Formula & Space group & Method & Result \\
\hline
K3PuSb2Te6 & C2/m & r2SCAN+rVV10 & E$_{form}$ -0.89 eV per atom \\
Au3 Cu4 Pd2 & C2/m & r2SCAN & calculated VBM–CBM gap 0.00 eV \\
K1 O9 Si3 Ta1 & P-6c2 & r2SCAN & number of electrons in occupied 3p states per K atom 6.0; VBM-referenced center of mass of the occupied K 3p partial DOS -11.04 eV; number of electrons in occupied 5d states per Ta atom 2.3; VBM-referenced center of mass of the occupied Ta 5d partial DOS -3.95 eV; number of electrons in occupied 3p states per Si atom 0.9; VBM-referenced center of mass of the occupied Si 3p partial DOS -4.47 eV \\
Sb1 Se4 Te1 & P2/m & r2SCAN+rVV10 & width of the hyperbolic region 0.00 eV; average interband contribution to Im(ε) in the 800–2500 nm range 9.1 \\
Bi1 Cl12 Cs4 Sb1 & I4$_1$/amd & r2SCAN+rVV10 shifted to the HSE06 gap & refractive index perpendicular to the c axis at 589 nm 1.76; refractive index along the c axis at 589 nm 1.81 \\
Al4 Au3 Ba1 & P4/mmm & r2SCAN & N(E$_F$) with SOC 0.38 per eV per atom \\
B1 O5 P1 Ra1 & P3$_2$21 & r2SCAN & hole effective mass in the ab plane 5.6 m₀; hole eff. mass (c direction) 1.4 m₀ \\
Au2 La1 Zn5 & Immm & r2SCAN & calculated VBM–CBM gap 0.00 eV \\
Cr1 Cu1 Ga1 O4 & C222$_1$ & r2SCAN+U & mean net atomic charge of Cu from Bader analysis 1.24 e; mean net atomic charge of Ga from Bader analysis 1.94 e; mean net atomic charge of Cr from Bader analysis 1.88 e; mean net atomic charge of O from Bader analysis -1.27 e \\
Au1 Ba1 Mg2 Zn1 & I4mm & r2SCAN & d$_{NN}$(Au–Zn) 2.76 angstrom; d$_{NN}$(Mg–Au) 2.81 angstrom; d$_{NN}$(Ba–Zn) 3.50 angstrom \\
cobalt antimonate & P321 & r2SCAN+U & modulus of the Co atomic spin moment with SO coupling 2.59 μB; net spin magnetic moment including spin–orbit interaction 1.00 μB per formula unit \\
Fe1 Ga2 O6 Sn1 & P1 & r2SCAN+U & number of electrons in occupied 3d states per Fe atom 6.2; VBM-referenced center of mass of the occupied Fe 3d partial DOS -3.31 eV; number of electrons in occupied 4s states per Ga atom 0.5; VBM-referenced center of mass of the occupied Ga 4s partial DOS -7.69 eV; number of electrons in occupied 4p states per Ga atom 0.8; VBM-referenced center of mass of the occupied Ga 4p partial DOS -5.61 eV \\
Ba6Ga2Bi & Immm & r2SCAN & E$_{form}$ -0.52 eV per atom \\
Ce1 F6 Rb3 & Fm-3m & r2SCAN+U & hull distance 106 meV per atom; density 3.58 g/cc \\
Co5 Cu1 Se8 & F-43m & r2SCAN & mean Cu Bader volume 14.8 Å^3; mean Co Bader volume 11.0 Å^3; mean Se Bader volume 22.2 Å^3 \\
Ge2 Pd1 Rh1 Sr1 & I-4m2 & r2SCAN & ε$_2$ at 3 eV excluding the intraband (Drude) term 11; ε$_2$ at 5 eV excluding the intraband (Drude) term 5.7 \\